Calculated properties

NbPbO<sub>3</sub> (No. 221) by GGA-PBEsol => bulk modulus 196 GPa
HgCd<sub>4</sub>Se<sub>5</sub> (No. 82) by Stillinger-Weber (force field) => bulk modulus 53 GPa
Sn<sub>3</sub>S<sub>4</sub>Te<sub>2</sub> (No. 156), biaxially strained by +1% in the (0001) plane by rev-vdW-DF2 => volume 26 Å³/atom
tetragonal barium tungstate, -3.6% axial strain in the [001] direction by mBEEF => energy relative to the unstrained cell 4.331 meV/atom, uniaxial stress, positive in tension -2.037 GPa
CoRbC<sub>4</sub>O<sub>4</sub> (No. 82) by PET-OMat-S (machine-learned potential) => elastic constant C44 5.45 GPa, Poisson's ratio (Hill average) 0.071, longitudinal speed of sound in a polycrystal 2.557 km/s, transverse speed of sound in a polycrystal 1.737 km/s, elastic Debye temperature 210.2 K
β-Li3PO4 (Pmn21), -3% uniaxial strain along [100] by LDA => energy relative to the unstrained cell 2.864 meV/atom, uniaxial stress, positive in tension -3.415 GPa
MgSn2Bi2 (Cmc21) by GGA-PBEsol => energy of formation -0.1 eV/atom
RhAgCs<sub>2</sub>Cl<sub>6</sub> (No. 225) by GGA-PBEsol => energy of formation -1.2 eV/atom
SnCuLiMgSTe<sub>3</sub> (No. 1) by rSCAN (remark: doubtful: it includes the strain energy of another functional's geometry) => energy of formation -0.7 eV/atom
molybdenum diphosphide (MoP<sub>2</sub>) (No. 36) by BEEF-vdW => density of states within about 0.2 eV of the Fermi level 0.175 states/eV per atom
Ca<sub>2</sub>SiTe<sub>4</sub> (No. 65) by HSE => theoretical band gap 0.0 eV
Sr2BiSbO6 (C2/m) by GGA-PBEsol => mean distance from the Sr site to its 12 nearest neighbours 2.994 Å